{"formula": "Sc2Ga3Al3N8", "sg": "Pm", "case": "neutral Al-on-Ga antisite (site 1 of 3), 32-atom cell, from the pure elements", "xc": "hybrid DFT (HSE06)", "remark": "doubtful: it includes the strain energy of another functional's geometry", "defect formation enthalpy ΔHf [eV]": -1.78}
{"formula": "Cd6ZnS2Se5", "sg": "R3m", "case": "neutral Zn-on-Cd antisite (ZnCd) (site 1 of 6), 42 atoms per supercell, pure elements as reference", "xc": "DFT-LDA", "remark": "doubtful: it includes the strain energy of another functional's geometry", "defect formation enthalpy ΔHf [eV]": 0.07}
{"formula": "Heusler LiNi2Ge", "case": "neutral Ni-on-Ge antisite (NiGe), 32 atoms per supercell, pure elements as reference", "xc": "MS-B86bl", "remark": "doubtful: it includes the strain energy of another functional's geometry", "defect formation enthalpy ΔHf [eV]": 1.91}
{"formula": "Ba2Pd6AlB", "sg": "C2/m", "case": "neutral Al-on-Pd antisite (AlPd), 30 atoms per supercell, pure elements as reference", "xc": "DFT (r2SCAN)", "defect formation enthalpy ΔHf [eV]": 0.36}
{"formula": "PbCd3SeTe3", "sg": "Pmm2", "case": "neutral missing Pb atom (VPb), 32 atoms per supercell, pure elements as reference", "xc": "DFT (PBEsol)", "defect formation enthalpy ΔHf [eV]": 1.43}
{"formula": "MgPd7Te2", "sg": "I4/mmm", "case": "neutral Pd self-interstitial (Pd_i), 30 atoms per supercell, pure elements as reference", "xc": "DFT (r2SCAN)", "defect formation enthalpy ΔHf [eV]": 0.15}
{"formula": "La2CoGe2", "sg": "C2/m", "case": "neutral Co-on-Ge antisite (CoGe) (9-fold site), 30 atoms per supercell, pure elements as reference", "xc": "DFT (PBEsol)", "defect formation enthalpy ΔHf [eV]": 2.09}
{"formula": "Sr3Pt7Zn2", "sg": "C2/m", "case": "neutral Pt-on-Zn antisite (PtZn), 48 atoms per supercell, pure elements as reference", "xc": "DFT (PBEsol)", "defect formation enthalpy ΔHf [eV]": 0.72}
{"formula": "Mg3Ir2PtIn3", "sg": "P-62m", "case": "neutral Mg vacancy, 27-atom cell, from the pure elements", "xc": "DFT (PBEsol)", "defect formation enthalpy ΔHf [eV]": 1.69}
{"formula": "MnZnFe4O8", "sg": "F-43m", "case": "neutral F in an interstitial position (F_i), 28 atoms per supercell, pure elements as reference", "xc": "DFT (PBEsol)", "defect formation enthalpy ΔHf [eV]": -0.57}
{"formula": "Sc5CN4", "sg": "I4/m", "case": "neutral N vacancy, 30-atom cell, from the pure elements", "xc": "PET-MAD-S 1.6 (machine-learned potential)", "defect formation enthalpy ΔHf [eV]": 2.48}
{"formula": "Cd2ZnSSe2", "sg": "P3m1", "case": "neutral Se vacancy (site 2 of 4), 36-atom cell, from the pure elements", "xc": "r2SCAN+D3(BJ)-ATM", "defect formation enthalpy ΔHf [eV]": 2.64}
{"formula": "Y6PtIn2", "sg": "P-62m", "case": "neutral missing In atom (VIn), 27 atoms per supercell, pure elements as reference", "xc": "DFT (r2SCAN)", "defect formation enthalpy ΔHf [eV]": 2.64}
{"formula": "RuAl5", "sg": "I4/mcm", "case": "neutral Al self-interstitial (Al_i), 24-atom supercell, Ru-rich conditions", "xc": "PET-MAD-S 1.6 (machine-learned potential)", "defect formation enthalpy ΔHf [eV]": 1.35}
{"formula": "monazite europium(III) phosphate", "case": "neutral Eu self-interstitial (Eu_i), 24 atoms per supercell, pure elements as reference", "xc": "hybrid DFT (HSE06)", "remark": "doubtful: it includes the strain energy of another functional's geometry", "defect formation enthalpy ΔHf [eV]": 0.38}
{"formula": "Hf4InGa", "sg": "P4/mcc", "case": "neutral In vacancy, 24-atom cell, from the pure elements", "xc": "hybrid DFT (HSE06)", "remark": "doubtful: it includes the strain energy of another functional's geometry", "defect formation enthalpy ΔHf [eV]": 1.27}